First-principles data

[GGA-PBEsol] diffusion of titanium along a Σ7 (321)[-111] symmetrical tilt grain boundary in face-centered cubic rhodium (remark: the same calculation in r2SCAN missed its lab check): E(substitutional Ti) − E(most stable Ti state there) = 0.00 eV, E(Ti_Rh + V_Rh pair) − E(most stable Ti state there) = 1.01 eV, ΔE_int for Ti (interstitial or interstitialcy, relative to the most stable Ti state there) = 1.68 eV